First-principles data

compound	symmetry	system	functional	N-O bond distance at the defect site [Å]
bixbyite In₂O₃	Ia-3	complex formed by N replacing O and Ti replacing In, C1 geometry, q = +2	HSE06 at r2SCAN's lattice	1.476
ZrSiO4	I41/amd	Al on Si's site next to N on O's site, charge +3, C1 symmetry	HSE06 at r2SCAN's lattice	1.149